Computed values

r2SCAN meta-GGA gives RhCu5Zn6 (Cmmm) a volume per atom of 12.7 Å3/atom.
r2SCAN meta-GGA predicts that BaSr2Au9 (R-3m, rhombohedral) has a minimum Au–Au interatomic distance of 2.85 Å, a NN Sr–Au separation of 3.32 Å and a NN Ba–Au separation of 3.33 Å.
r2SCAN meta-GGA gives TiNb4Mo (P-3m1) an average interband contribution to Im(ε) in the 800–2500 nm range of 42.
r2SCAN meta-GGA gives Chevrel phase CaMo6Se8 a Ca 3d PDOS at E_F (states/eV/Ca atom) of 0.10, a Mo 4d PDOS at E_F (states/eV/Mo atom) of 0.88 and a Se 4p PDOS at E_F (states/eV/Se atom) of 0.32.
r2SCAN+U predicts that KBaUCl6 (P-31c, trigonal) has an electron occupation of the 3p subshell per potassium atom of 6.0, a centroid of the occupied K 3p PDOS (E_VBM = 0) of -14.24 eV, an electron occupation of the 5p subshell per barium atom of 6.0, a centroid of the occupied Ba 5p PDOS (E_VBM = 0) of -13.52 eV, an electron occupation of the 6d subshell per uranium atom of 1.6 and an electron occupation of the 5f subshell per uranium atom of 3.2.
r2SCAN meta-GGA gives pyrochlore Tl2Pt2O7 a band gap pressure coefficient of 25.2 meV/GPa, a calculated dE_g/d ln V of -5.00 eV, a calculated slope of the minimum direct gap vs. ln(V/V_0) of -5.00 eV and a K of 199 GPa.
r2SCAN meta-GGA predicts that Ba2InZrO6 (P4/mmm, tetragonal) has a density of states at the Fermi energy of 0.48 per eV per atom.
r2SCAN+rVV10 predicts that C7H7N3 (Pca21, orthorhombic) has a m_e* along a of 0.94 m₀, a b-axis electron effective mass of 2.5 m₀ and a m_e* along c of 4.1 m₀.
r2SCAN meta-GGA gives TaNi8Rh6 (P-1, triclinic) a Ta 5d PDOS at E_F (states/eV/Ta atom) of 0.29, a Ni 3d PDOS at E_F (states/eV/Ni atom) of 1.00 and a Rh 4d PDOS at E_F (states/eV/Rh atom) of 0.83.
r2SCAN meta-GGA predicts that MgMnCu4Ga2 (P4/mmm, tetragonal) has a L* value of 76, a redness (a*) of 4, a b* of -1 and a C* (CIELAB color) of 4.
HSE06 hybrid DFT predicts that Sr2Eu2P2O (I4/mmm, tetragonal) has a calculated band gap of 0.44 eV.
r2SCAN meta-GGA gives MnFeSi2 (P4/mmm, tetragonal) a 11 component of the elastic stiffness tensor in Voigt notation of 401 GPa, a 12 component of the elastic stiffness tensor in Voigt notation of 191 GPa, a 13 component of the elastic stiffness tensor in Voigt notation of 162 GPa, a 33 component of the elastic stiffness tensor in Voigt notation of 426 GPa, a 44 component of the elastic stiffness tensor in Voigt notation of 119 GPa and a 66 component of the elastic stiffness tensor in Voigt notation of 116 GPa.
HSE06 hybrid DFT predicts that Rb2Li2CaBr6 (C2/m, monoclinic) has a calculated band gap of 5.44 eV.
r2SCAN+U shifted to the HSE06 gap gives V2OF4 (C2/c) a 589 nm index of refraction with vibration direction nearly normal to (001) of 1.65, a refractive index at 589 nm for light polarized at 4° to b of 1.66 and a refractive index at 589 nm for light polarized at 6° to a of 3.48.
r2SCAN+rVV10 gives SnH6C2OSF2 (P-1) a modulus of rigidity of 7.7 GPa, a Young modulus of 19.1 GPa, a Poisson's ratio of 0.25, a crystallographic density D_x of 2.64 g/cc, a K of 12.6 GPa and an elastic anisotropy index Aᵁ of 0.56.
r2SCAN meta-GGA predicts that BaPdAgAu (R3m, rhombohedral) has an electron occupation of the 5p subshell per barium atom of 6.0, an occupied Ba 5p band center relative to the Fermi level of -13.87 eV, an electron occupation of the 4d subshell per palladium atom of 9.6, an occupied Pd 4d band center relative to the Fermi level of -2.29 eV, an electron occupation of the 4d subshell per silver atom of 9.9 and an occupied Ag 4d band center relative to the Fermi level of -4.58 eV.